DFT results

r2SCAN+rVV10 predicts that the cadmium manganese telluride Cd3Mn2Te5 in I-4m2, no. 119 has a density of 5.45 g/cm³, an energy above competing phases of 7 meV/atom and a cohesive energy of 2.87 eV/atom. rev-vdW-DF2 gives the calcium platinum iodide Ca3PtI4 in P-3m1, no. 164 a calculated band gap of 1.4 eV. r2SCAN+D4 gives Nb3I7 in P-1 a calculated band gap of 0.6 eV. r²SCAN gives the tantalum nickel carbide Ta2NiC in P6_3/mmc, no. 194 a magnetic moment of 0.0 μB/atom.